{"formula": "a-Si2N2O (1.7 NH2 nm⁻², 3.4 OH nm⁻², 3.4 NH nm⁻²)", "case": "etch step (*N)(*O)2Si(NH2) + HF(g) + HF(g) → (*O)2SiF(NH2) + *NH + HF(g) (HF breaking the Si-N back bond, with a second HF as the proton's relay), at the Si that starts bonded to O at 1.63, O at 1.64, N at 1.71 and N at 1.72 Å, whose 1.72 Å bond breaks, 1.18 nm² cell", "xc": "HSE06-D3(BJ)//r2SCAN+rVV10", "remark": "not checked against measurements; its edge-sharing tetrahedra may be unusually reactive; one patch of a glass that a learned potential made; one site of one small amorphous model; the surface is metastable, as it has a lower form", "ΔE (separated reactants → separated products) [eV]": -0.43, "reaction energy from separated reactants to adsorbed products [eV]": -0.85, "E_des of the gaseous product [eV]": 0.42}
{"formula": "reaction Sc(N(CH3)2)2* → Sc(N(CH3)2)* + N(CH3)2* on Sc/Si-terminated ScSi(010) (axes c < a < b)", "xc": "RPBE//rev-vdW-DF2", "remark": "this method puts whole depositions too far uphill", "energy of reaction with all species adsorbed separately [eV]": 0.73}
{"formula": "GaN(0001), with three F for every four top Ga atoms", "case": "etch step *GaF + *N + HF(g) + HF(g) → *GaF-F + *N-H + HF(g), where F is shared with Ga (HF splitting its H-F bond over GaF and N, with a second HF as the proton's relay), at a site where one N atom starts bonded to Ga at 1.95, Ga at 1.97, Ga at 1.98, Ga at 1.99 Å, 1.05 nm² cell", "xc": "RPBE//r2SCAN+rVV10", "remark": "not checked against measurements; other bonds change too; the polar slab has an unscreened field", "ΔE_rxn (separated reactants → separated products) [eV]": 0.05}
{"formula": "otherwise H-covered Ge(001)-2×1", "case": "reaction SiH2CH3* + H* → SiH2* + CH4(g) (elimination from an adsorbed fragment; the group's CH3 leaves with the other site's H) at the two atoms of one dimer (Ge-SiH2CH3 and Ge-H), 2.56 nm² cell", "xc": "ωB97M-V//r2SCAN+rVV10", "remark": "not checked against measurements; the path's product lies well above the lowest", "reaction energy to the separated products [eV]": 1.76, "ΔE_rxn (adsorbed products, before desorption) [eV]": 1.62, "energy required to desorb the gaseous product [eV]": 0.14}
{"formula": "elementary step H2O* → OH* + H* on CH2CHCH2-covered Ru(0001) with 2.9 preadsorbed CH2CHCH2 per nm²", "case": "1.02 nm² cell", "xc": "rev-vdW-DF2", "remark": "not checked against measurements", "energy of reaction with all species adsorbed separately [eV]": -0.59}
{"formula": "F atom transfer from adsorbed AlH2F to the Al-terminated Ni2Al3(10-11) surface, leaving AlH2*", "xc": "rev-vdW-DF2", "remark": "this method puts whole depositions too far uphill", "energy of reaction with all species adsorbed separately [eV]": 0.07}
{"formula": "reaction of adsorbed MoF6 with adsorbed SiCl3 to adsorbed MoF5 and adsorbed SiCl3F on Si-terminated hexagonal MoSi2(10-11)", "xc": "RPBE//rev-vdW-DF2", "remark": "this method puts whole depositions too far uphill; the surface itself rearranges", "energy of reaction with all species adsorbed separately [eV]": -0.53}
{"formula": "organosilicate glass (SiCOH) with one methyl group to three Si (modelled as Si30C10O55H30)", "case": "reaction Si-CH3 + CH3OH → Si-OCH3 + CH4 of one molecule with one Si-CH3 bond, at one 1.83 Å bond picked for a low product, with the attacked Si bonded to 3 O and 1 C, and the leaving C to 3 H and 1 Si at angles of 110°, 111° and 112° to the bond", "xc": "r2SCAN on r2SCAN+rVV10 geometries", "remark": "the same calculation in r2SCAN+rVV10 missed its lab check on reaction energies; the glass is a bond-switching model", "energy change on reaction (starting from the free gas and the empty glass, by-product lost to the gas phase, negative if energetically favoured) [eV]": -1.34}
{"formula": "SiH3Cl* → SiH2Cl* + H* step on Si-terminated CoSi2(111) at a CH2CHCH2 precoverage of 6.3 nm⁻²", "case": "1.12 nm² cell", "xc": "optB88-vdW//rev-vdW-DF2", "remark": "not checked against measurements; the surface itself rearranges; the layer rearranges into a higher form than its reference, and a lower one may exist; the search may have missed a lower arrangement of the layer", "energy of reaction with all species adsorbed separately [eV]": 0.61}
{"formula": "reaction Ni(dmap)2* + O* → Ni(CH3N(CH3)CH2C(CH3)O)(dmap)* + OH* on Ni(111)", "case": "dmap: 1-dimethylamino-2-propoxide", "xc": "rev-vdW-DF2", "remark": "this method puts whole depositions too far uphill", "energy of reaction with all species adsorbed separately [eV]": -0.20}
{"formula": "surface reaction CHCHCHC(ads) + O(ads) → CCHCHC(ads) + OH(ads) on Rh(100)", "xc": "optB88-vdW//rev-vdW-DF2", "remark": "not checked against measurements", "energy of reaction with all species adsorbed separately [eV]": -0.39}
{"formula": "β-Si3N4(0001) terminated with 6.0 NH2 and 6.0 NH groups per nm²", "case": "reaction N-H* + N-Ta(NH2)4* → (N)2Ta(NH2)3* + NH3 (condensation; following N-H* + TaCl5 → N-TaCl4* + HCl and then N-TaCl4* + NH3 → N-TaCl3(NH2)* + HCl and then N-TaCl3(NH2)* + NH3 → N-TaCl2(NH2)2* + HCl and then N-TaCl2(NH2)2* + NH3 → N-TaCl(NH2)3* + HCl and then N-TaCl(NH2)3* + NH3 → N-Ta(NH2)4* + HCl; the grafted Ta is bonded to one NH of the surface), 1.50 nm² cell", "xc": "r2SCAN+rVV10", "remark": "not checked against measurements; may be largely strain", "reaction energy to the separated products [eV]": 0.77, "reaction energy to the adsorbed products, before desorption [eV]": 0.51, "ΔE_des (gaseous product) [eV]": 0.26}
{"formula": "the reaction CH3CH2I* → C2H5* + I* on Ir(111) precovered with 7.8 Cl per nm²", "case": "1.03 nm² cell", "xc": "RPBE//rev-vdW-DF2", "remark": "not checked against measurements; the layer rearranges into a higher form than its reference, and a lower one may exist; the search may have missed a lower arrangement of the layer", "energy of reaction with all species adsorbed separately [eV]": 0.36}
{"formula": "surface reaction NH3(ads) + Cl(ads) → NH2(ads) + HCl(ads) on Mo(321) bearing 7.2 preadsorbed Cl per nm²", "case": "1.11 nm² cell", "xc": "r2SCAN+rVV10//rev-vdW-DF2", "remark": "not checked against measurements", "energy of reaction with all species adsorbed separately [eV]": 1.46}
{"formula": "monolayer MoSe2", "case": "etch step F2(g) → 2 F (together on 1 Se) (F2 breaking its F-F bond), 1.51 nm² cell", "xc": "r2SCAN+rVV10", "remark": "not checked against measurements", "energy of the product state with respect to the non-interacting reactants [eV]": -2.18}
{"formula": "the reaction CH3C(C)(CH3)NH2* → CH3C(C)CH3* + NH2* on W(110)", "xc": "rev-vdW-DF2", "remark": "not checked against measurements", "energy of reaction with all species adsorbed separately [eV]": -0.57}